When CH₃NH₂* → CH₂NH₂* + H* on the Si-terminated NiSi₂(111) surface is calculated with harmonic transition-state theory on r2SCAN+rVV10//rev-vdW-DF2 (remark: the same calculation in rev-vdW-DF2 missed its lab check on barriers), the log10 k_f(200 °C) in s⁻¹ is -8.6, the log10 k_f(300 °C) in s⁻¹ is -4.7, the log10 k_f(400 °C) in s⁻¹ is -2.0, the 300 °C reverse rate constant per site at unit coverages, log10(k/s⁻¹) is -3.4 and the log10 of the reactive sticking probability at 300 °C is -10.9.
When TMA on the clean Cu(111) surface (coverage 1.14 × 10¹⁴ cm⁻², molecular state) is calculated with r2SCAN+rVV10, the adsorbate-induced work-function shift, Δφ is -0.41 eV.
We ran transition-state theory on HSE06-D3(BJ)//r2SCAN+rVV10 on the reaction RuCpEt(CO)2 → Ru(C5H5)Et(CO)* + CO (RuCpEt(CO)2 = dicarbonyl(cyclopentadienyl)(ethyl)ruthenium) on Cu2O(100) with 5.6 bridging OH per nm² (a model of copper's native oxide) (1.43 nm² cell, gas at 10 Pa) (remark: r2SCAN+rVV10 missed its lab check on sticking probabilities; a lower path may exist; with estimated vibrations) and found that its log10 of the surface reaction rate constant relative to the adsorbed state, k in s⁻¹, T = 250 °C is -5.0.
When the reaction Si-O + H2O → Si-OH + H-O of one molecule with one Si-O bond in organosilicate glass (SiCOH) with CH2 as a quarter of its bridges (modelled as Si32C16O48H32) (at one 1.63 Å bond picked as typical, with the attacked Si bonded to 2 O and 2 C, and the leaving O to 2 Si at an angle of 145° to the bond, at the transition state) is calculated with r2SCAN+rVV10 (remark: the glass is a bond-switching model), the leaving-group distance d(Si–O_lg) at the attacked Si is 2.13 Å, the r(Si_attacked–O_molecule) is 1.77 Å, the distance between the O of the molecule and the transferred H is 1.69 Å and the distance between the leaving-group oxygen and the transferring hydrogen is 1.00 Å.
When Ta_Hf in m-hafnium oxide (lowest-energy structure taken separately for each charge) is calculated with DD-r2SCAN (remark: the supercell may bias an open shell's anisotropy; not checked against measurements), the gradient of formation energy against tensile biaxial strain, (001) plane, charge -1, p-type limit (E_F at VBM) is -42 meV/% and the formation energy change per unit tensile strain under [100] uniaxial stress, q = -1, E_F at the valence band maximum is -65 meV/%.
We ran LDA on perovskite SrTiO3 with 1 Hf for Ti in 4 formula units ((001) film at +2% biaxial strain, space group P1, pseudocubic axes a ≤ b, single domain at 0 K and fixed strain) (remark: the same calculation in r2SCAN+rVV10 missed its lab check; for one orientation of the dopants; the cell is polar, so this may be a frozen ferroelectric's response; omits the quantum motion that keeps real SrTiO3 non-polar) and found that its average static dielectric constant is 72.6, its static out-of-plane permittivity is 101, its a-axis static dielectric constant is 55.8, its static permittivity in the b direction is 60.9 and its zero-frequency relative permittivity for E ∥ c is 101.
We ran HSE06-D3(BJ)//r2SCAN+rVV10 on the reaction Br* + H* → HBr(g) (recombinative desorption) at the two atoms of one dimer (Si-Br and Ge-H) on Si(001) 2×1 surface without co-adsorbates (2.36 nm² supercell) (remark: r2SCAN+rVV10 missed its lab check on barriers; a lower path may exist; no saddle was found) and found that its ΔE‡ is 2.54 eV.
We ran r2SCAN+rVV10 on r2SCAN geometries on an Ru atom inserted into amorphous HfAl₂O₅ (q = +2, E_F = E_g/2 above the VBM, average of the lowest-energy sites of all cells) (remark: not checked against measurements; a learned potential made the glass; the glass settled further in some cells) and found that its solution energy with respect to elemental bulk Ru is 2.49 eV and its insertion energy relative to an isolated Ru atom is -4.18 eV.